Q: What does r2SCAN+rVV10 give for the band of the bend of OH bonded to Si (the lower in wavenumber of 2 such; one mode per cell) at the reacting site before the step Mo(CO)6 → Mo(CO)5* + CO on OH-terminated α-cristobalite SiO$_2$(101) with 4.9 single Si-OH groups per nm² (simulation cell of 1.6 nm²) (remark: such values missed their lab check in r2SCAN+rVV10)?
A: The ν̃_harm is 906 cm⁻¹ and the harmonic frequency ω of the deuterated analog (D for H) is 661 cm⁻¹.

Task: estimate the DFT-r2SCAN result for the Si–O complex (Si$_{\mathrm{Al}}$–O$_{\mathrm{As}}$) in aluminum arsenide (AlAs) (charge +1, C3v symmetry, local vibrational mode: the 3rd highest of 5, in a phonon gap) (remark: its lab check passed, but had no case like this).
Answer: ν$_{harm}$ 275 cm⁻¹, harmonic vibrational frequency (64-site supercell, single k-point) 266 cm⁻¹ and harmonic vibrational frequency with ¹⁸O substituted for ¹⁶O at the defect O atom 265 cm⁻¹

Q: What does r2SCAN+rVV10 give for the band of the bend of OH bonded to two Hf (the lower in wavenumber of 2 such; 3 modes per cell) at the reacting site before the step O-H* + HfI4 → O-HfI3* + HI on hydroxylated m-HfO$_2$($\bar{1}$11) (2.3 terminal OH and 2.3 μ-OH per nm²) (simulation cell of 1.3 nm²) (remark: such values missed their lab check in r2SCAN+rVV10)?
A: The intensity-weighted centroid of the harmonic frequencies is 945 cm⁻¹ and the harmonic frequency ω of the deuterated analog (D for H) is 689 cm⁻¹.

Q: What does rev-vdW-DF2 give for the band of the skeletal bend at N bonded to two C and Hf (mixed with the motion of the slab's own bonds; skeletal bend at Hf bonded to three N and two Si; 2 modes per cell) at the reacting site after the step Hf(NEtMe)4 → Hf(NEtMe)3* + NEtMe* on bare Si(100), with buckled dimers (p(2×2)) (1.2 nm² cell) (remark: the product may have lower forms)?
A: The intensity-weighted centroid of the harmonic frequencies is 396 cm⁻¹.